Calculated properties

With r2SCAN+rVV10//rev-vdW-DF2, we obtain for CF3CO* dissociation to CCF3* + O* on O/Ir(111) with an initial coverage of 5.8 O atoms/nm² (supercell area of 1.03 nm²) (remark: not checked against measurements) a reaction energy (each species adsorbed separately) of 0.10 eV.

With CCSD(T)//ωB97X-D3(BJ), we obtain for the gas-phase ligand exchange PtH2(CH3)Cp + SiH4 → PtH3Cp + SiH3CH3 (remark: not checked against measurements; part of the path wasn't followed, so the barrier may be higher; a far lower saddle may exist; its basis overbinds saddles with such heavy atoms, so the barrier is probably too low) an activation enthalpy at 298 K (from separated reactants, singlet path) of 174.9 kJ/mol.

Calculations on a Cl atom (bonded to 3 Y of the surface) of reacted MoO2Cl2 (split into ClMoO2 (on O and Y) and Cl (on Y)) on Y2O3(111) (bixbyite, fluorinated, bridging F at 3.1 nm⁻²) (surface concentration Γ = 0.52 nm⁻²) with HSE06 ΔSCF on r2SCAN+rVV10 geometries (remark: not checked against measurements; other products may be lower) yield a core-level Cl 2p3/2 binding-energy shift (relative to Cl bonded to Mo in gaseous MoO2Cl2) of -3.54 eV.

With HSE06 ΔSCF on r2SCAN+rVV10 geometries, we obtain for a C atom (in C5H7NiO2; bonded to 3 H and C; one of 2 alike) of the adsorbed product of the step O-H* + Ni(acac)2 → O-Ni(acac)* + Hacac on α-cristobalite SiO2 (101) with silanol number αOH = 4.9 nm⁻² (single silanols) (surface concentration Γ = 0.61 nm⁻²) (remark: not checked against measurements; the product may have lower forms) a core-level C 1s binding-energy shift (relative to C bonded to 3 H and C in gaseous Ni(acac)2) of 0.22 eV.

Calculations on interstitial O near a-SiO2 on a-InGaZnO4, model 2 (host: amorphous InGaZnO4, depth from interface 2: 4.0 Å, coordination at charge +2: 2 In + 1 Zn, at charge -2: 2 In + 1 Zn) with hybrid DFT (HSE06) (remark: one site in one model; a metastable level; the glass itself may hold the carrier; the defect moves or rebonds away from this site; not converged with the cell's size; its depth differs with its charge; this method missed its lab check; includes rebonding) yield a mass-weighted displacement ΔQ between the charge states (0/-1) of 21.7 amu^½ Å.

Calculations on the gas-phase reaction Hf(CH3)2Cp2 + HOSiH2OSiH2OH → Hf(OSiH2OSiH2OH)(CH3)Cp2 + CH4 (path: direct proton transfer from the second OH; second reactant: a molecular model of a pair of neighbouring silanols; surface modeled: silica) with PW6B95-D3(BJ)//ωB97X-D3(BJ) (remark: not checked against measurements) yield an activation enthalpy at 298 K (from separated reactants, singlet path) of -0.7 kJ/mol.

With r2SCAN with half a core hole, we obtain for the mean spectrum of 8 random O atoms in amorphous InGaZnO4 of low density (5.24 g/cm³) (defect-free, quenched sample 5, 1 eV broadening, energy scale calibrated to ZnO's measured peak) (remark: not checked against measurements; a learned potential made the glass) a peak cross-section of the O K-edge absorption (the only peak) of 0.90 Mb.

Calculations on an O atom (bonded to 1 In and 3 Zn; 2.77 Å from the defect) at an O vacancy with one H 3.9 Å away (charge -1; as H on metal; the missing O was bonded to 1 In and 3 Zn; the metals nearest to the vacant site are Zn at 1.5 Å, Zn at 1.7 Å, Zn at 1.8 Å, Zn at 2.6 Å and Zn at 2.9 Å) in amorphous In-Zn oxide (In:Zn = 1:3) with DFT (r2SCAN) (remark: not checked against measurements; a learned potential made the glass; metals trap two of the electrons, and in HSE06 such forms are almost never as stable as charge +1; without the cell's charged background, about 0.2 eV higher per unit of positive charge; with the core hole its sign may differ) yield an initial-state O 1s binding-energy shift (relative to its element's mean in the defect-free film) of -0.05 eV and an initial-state O 1s binding-energy shift (relative to the same atom without the defect) of -0.07 eV.

Calculations on a near-interfacial In DB backed by one O and two P in the Al2O3/InP(001) heterostructure (In-terminated substrate) (0.4 Å into the InP from interface 2, the lower cation-terminated (001) face of InP against Al2O3, total charge 0, reaction: In• + NH3 → In-NH2 + H) with HISS (remark: one path at one site in one model; the released atom ends up bonded, not free; not checked against measurements) yield a reverse barrier of 0.91 eV.

With r2SCAN+rVV10 on rescaled rev-vdW-DF2 geometries, we obtain for antimony replacing one cobalt atom in the outermost layer of the (110) surface of CoSi2 terminated by cobalt and silicon (antimony relaxes away from the ideal site) (remark: the same calculation in rev-vdW-DF2 missed its lab check on pure metals) a substitution energy (Sb taken from gaseous SbH3 minus 3/2 H2, Co returned to ferromagnetic solid Co) of -1.21 eV and a segregation energy (from the like site 3.8 Å deep, negative if this site is favored) of -3.73 eV.

With PBE0-D3(BJ)//ωB97X-D3(BJ), we obtain for the protonolysis reaction RhF6(g) + H2O2(g) → Rh(OOH)F5(g) + HF(g) (remark: the same calculation in ωB97M-V missed its lab check on transition metals' reaction enthalpies; spin-contaminated; a ground state's spin is unsure; a species has a lower, rearranged form) a reaction enthalpy at 298 K of -147.5 kJ/mol.

Calculations on the reaction Co(tmeda)(C2H5)Cl* → Co(tmeda)(C2H4)Cl* + H* on Co(0001) (tmeda: tetramethylethylenediamine) with harmonic transition-state theory on RPBE//rev-vdW-DF2 (remark: a bond is so stretched that an adsorbate may be little more than its pieces; the barrier may be far too high, as the path may not begin at the reactant's lowest pose; further bonds break past the saddle) yield a log10 of the backward rate constant in s⁻¹ (300 °C, per site at unit coverages) of -3.9.

With DD-PBE0 on HSE06 geometries, we obtain for the Lu_Hf–Sc_Hf center in monoclinic hafnium(IV) oxide (charge -1, spin 1/2, about C1 symmetry, nucleus: Hf with 7 O at 2.03 to 2.27 Å, 3.87 Å from the atom with the most spin) (remark: this charge is never the stable one; the isotropic part lacks core polarization) an isotropic ¹⁷⁷Hf hyperfine coupling a of -2.28 MHz and an axial ¹⁷⁷Hf hyperfine coupling b (A∥ = a + 2b) of 0.04 MHz.

Calculations on an O atom (bonded to 3 In and 1 Ga; 3.99 Å from the defect) at an O vacancy (charge +2; the missing O was bonded to 2 In and 1 Ga; nearest metals Ga at 1.8 Å, In at 2.0 Å, In at 2.5 Å, In at 3.4 Å and Zn at 3.5 Å) in amorphous oxide with a metal composition of In:Ga:Zn = 3:1:1 with HSE06 on r2SCAN geometries (remark: such values missed their lab check; a learned potential made the glass; includes a lasting rearrangement of the glass) yield a quadrupole coupling C_Q of ¹⁷O of -1.68 MHz.

With HSE06 ΔSCF on r2SCAN+rVV10 geometries, we obtain for a Cl atom (bonded to Ti, and to Ga of the surface; one of 4 alike) of intact adsorbed TiCl4 on clean GaN(10-10) slab (surface concentration Γ = 1.01 nm⁻²) (remark: its lab check passed, but had no case like this; partly dissociated, with a bond stretched by over 18%) a core-level Cl 2p3/2 binding energy (from the vacuum level of the adsorbate-free surface, calibrated to one measured line) of 203.85 eV.

With hybrid DFT (HSE06), we obtain for chromium interstitial migration in calcium difluoride in #225 (path: the lowest for long-range travel, charge +1) (remark: depends on the cell's size; the supercell may bias an open shell's anisotropy; not checked against measurements) a slope of the migration barrier with tensile biaxial strain in the (001) plane (minimum over orientations) of -127 meV/%, a slope of the migration barrier with tensile biaxial strain in the (001) plane (maximum over orientations) of -92 meV/%, a slope of the migration barrier with tensile strain under uniaxial stress along [110] (minimum over orientations) of -127 meV/% and a slope of the migration barrier with tensile strain under uniaxial stress along [110] (maximum over orientations) of 80 meV/%.